1. amorphous InGaZnO$_{4}$ generated with a cooling rate of 3 K/ps, O atom (neighbours Ga at 1.90 Å (which has 4 O), Ga at 1.92 Å (4 O), Zn at 1.98 Å (4 O), In at 2.39 Å (6 O)), melt-quench model no. 8, without defects: HSE06 ΔSCF on r²SCAN geometries (remark: not checked against measurements; a learned potential made the glass) O 1s core-level binding energy shift relative to the O average in the defect-free film 0.89 eV